First-principles data

Within PBEsol, triclinic Sc₂W₂C₃ (P-1, #2) is found to have a density of states within about 0.4 eV of the Fermi level of 0.341 states/eV per atom. triclinic NiTeO₂ (P1, #1) was studied in PBEsol, where its lattice constant a equals 4.850 Å, its lattice constant b equals 7.054 Å and its lattice constant c equals 7.116 Å.